H loss from adsorbed Mo(NH₂)(CO) to give Mo(NH)(CO)* and H* on β-Mo₂N(001) with Mo/N termination by r2SCAN+rVV10//rev-vdW-DF2 (remark: the same calculation in rev-vdW-DF2 missed its lab check) => activation energy from the adsorbed reactant 1.33 eV
the reaction RuO(C2H5)F3* → RuOF3* + C2H5* on Ru(0001) by RPBE//rev-vdW-DF2 (remark: further bonds break past the saddle) => activation energy from the adsorbed reactant 0.70 eV
dissociation of adsorbed CHNH into adsorbed CNH and H on Rh(111) by r2SCAN+rVV10//rev-vdW-DF2 (remark: the same calculation in rev-vdW-DF2 missed its lab check; the slab's lower magnetic state isn't used) => activation energy from the adsorbed reactant 0.77 eV
reaction MoCpCl* → MoCl* + (Cp)* on Mo(110) by rev-vdW-DF2 (remark: this method missed its lab check) => activation energy from the adsorbed reactant 0.46 eV
dissociation of adsorbed SiF(CH₃)₂ into adsorbed Si(CH₃)₂ and F on Ir(111) by RPBE//rev-vdW-DF2 => activation energy from the adsorbed reactant 1.41 eV
SiI₂(a) → SiI(a) + I(a) on Si-terminated C54-TiSi₂(111) with 17.6 atoms/nm² of predeposited Si, 1.36 nm² surface supercell by r2SCAN+rVV10//rev-vdW-DF2 (remark: the same calculation in rev-vdW-DF2 missed its lab check on clean surfaces' barriers; the surface itself rearranges; the layer rearranges into a lower form than its reference; the layer has a lower arrangement that the search missed; the search may have missed a lower arrangement of the layer) => activation energy from the adsorbed reactant 0.58 eV, reverse reaction barrier with respect to separately adsorbed products 1.02 eV
the reaction SiH2Cl* → SiHCl* + H* on Si-terminated PtSi(011) (axes b < a < c) by optB88-vdW//rev-vdW-DF2 (remark: the same calculation in rev-vdW-DF2 missed its lab check) => activation energy from the adsorbed reactant 0.58 eV
SiCl₂F(ads) → SiCl₂(ads) + F(ads) on Si-terminated Mo₃Si(110) by rev-vdW-DF2 (remark: this method missed its lab check) => activation energy from the adsorbed reactant 0.67 eV
*Al(C₂H₅)₃I → *Al(C₂H₅)₃ + *I on theta-CuAl₂(001) (Al-terminated) by rev-vdW-DF2 (remark: this method missed its lab check; only an estimate, as no saddle converged) => activation energy from the adsorbed reactant 0.46 eV
reaction Ni(CH2CHCH2)(Cp)* → Ni(cyclo[CCHCHCHCH])(CH2CHCH2)* + H* on Ni(111) by rev-vdW-DF2 (remark: this method missed its lab check) => activation energy from the adsorbed reactant 0.55 eV, transition-state energy referenced to the vapor-phase reactant -0.53 eV
ring-opening step C6(ring, ad) → C6(chain, ad) on the Si-terminated NiSi₂(111) slab, chain-C6: a chain of bare carbon atoms, ring-C6: a ring of bare carbon atoms by r2SCAN+rVV10//rev-vdW-DF2 (remark: the same calculation in rev-vdW-DF2 missed its lab check; the surface itself rearranges) => activation energy from the adsorbed reactant 0.54 eV
the reaction AlH2(acac)* → AlH(acac)* + H* on Al/Co-terminated CoAl(110), acac: acetylacetonate by RPBE//rev-vdW-DF2 => activation energy from the adsorbed reactant 0.03 eV, transition-state energy referenced to the vapor-phase reactant -2.49 eV
dissociation CuO(Me-amd)* → CuO* + Me-amd* on the Cu(111) surface, Me-amd: N,N'-dimethylacetamidinate by optB88-vdW//rev-vdW-DF2 (remark: the same calculation in rev-vdW-DF2 missed its lab check) => activation energy from the adsorbed reactant 0.79 eV
reaction cyclo[C(CH₂CH₃)(SiCl₂)CHCHCHCH]* → cyclo[C(CH₂CH₃)(SiCl)CHCHCHCH]* + Cl* on Si-terminated CoSi₂(111) by optB88-vdW//rev-vdW-DF2 (remark: the same calculation in rev-vdW-DF2 missed its lab check) => activation energy from the adsorbed reactant 0.13 eV
decomposition of adsorbed Rh(CH₃)(PF₃)₂ to adsorbed Rh(PF₃)₂ and adsorbed CH₃ on Al/Rh-terminated RhAl(110) by RPBE//rev-vdW-DF2 => activation energy from the adsorbed reactant 0.15 eV
reaction AlH2(N(CH3)3)* → AlH(N(CH3)3)* + H* on Al-terminated γ-TiAl(110) by r2SCAN+rVV10//rev-vdW-DF2 (remark: the same calculation in rev-vdW-DF2 missed its lab check; the slab's lower magnetic state isn't used) => activation energy from the adsorbed reactant 0.18 eV
the reaction Ta(CH3O)2(NH)* → Ta(CH3O)2N* + H* on N-terminated ε-TaN(10-11) by rev-vdW-DF2 (remark: this method missed its lab check) => activation energy from the adsorbed reactant 0.97 eV
F–H bond scission of HF* to F* + H* over the Si termination of Mo₅Si₃(110) by optB88-vdW//rev-vdW-DF2 (remark: the same calculation in rev-vdW-DF2 missed its lab check) => activation energy from the adsorbed reactant 0.34 eV, transition-state energy referenced to the vapor-phase reactant 0.11 eV
elementary step SiBr₂Cl₂* → SiBrCl₂* + Br* on Si-terminated MoSi₂(101̄1) (hexagonal phase) by RPBE//rev-vdW-DF2 (remark: the surface itself rearranges; the reactant is unbound in this method, so this means little) => activation energy from the adsorbed reactant 0.95 eV
dissociation of adsorbed Co(C₂H₅)Cl into adsorbed Co(C₂H₄)Cl and H on Co(0001) by rev-vdW-DF2 (remark: this method missed its lab check) => activation energy from the adsorbed reactant 0.60 eV
the reaction AlCl* → Al* + Cl* on Al-terminated Al3Ti(110) by RPBE//rev-vdW-DF2 => activation energy from the adsorbed reactant 0.73 eV, transition-state energy referenced to the vapor-phase reactant -1.05 eV
elementary step Ti(NH)I₃* → Ti(NH)I₂* + I* at the N/Ti-terminated (100) surface of TiN by optB88-vdW//rev-vdW-DF2 (remark: the same calculation in rev-vdW-DF2 missed its lab check) => activation energy from the adsorbed reactant 0.43 eV
transfer of CH₃C(CH₂)(CH₃)N from adsorbed Ta(CH₃C(CH₂)(CH₃)N) onto the Si-terminated TaSi₂(101̄2) surface leaving Ta as an adatom by RPBE//rev-vdW-DF2 (remark: the saddle has no imaginary mode on a rigid slab; the surface itself rearranges) => activation energy from the adsorbed reactant 1.68 eV
SiHCl₃* → SiHCl₂* + Cl* on Si-terminated HfSi(210) (b < c < a) by optB88-vdW//rev-vdW-DF2 (remark: the same calculation in rev-vdW-DF2 missed its lab check; the barrier may be too low, as DFT didn't follow the whole path; it probably has a faster way to split) => activation energy from the adsorbed reactant 0.05 eV, transition-state energy referenced to the vapor-phase reactant -1.63 eV